DFT results

- rock-salt EuS (Fm-3m): AM05 spin moment of Eu 6.66 μB